Al12CoNi2 (C2/m) was studied in r2SCAN (remark: doubtful: the cell and its end members may not have kept one structure), where its excess enthalpy over a mechanical mixture of Cmmm Al4Co and Cmmm Al4Ni equals 57.78 meV per atom.
Al12Co2Ni (C2/m) was studied in r2SCAN (remark: doubtful: the cell and its end members may not have kept one structure), where its excess enthalpy over a mechanical mixture of Cmmm Al4Co and Cmmm Al4Ni equals 31.02 meV per atom.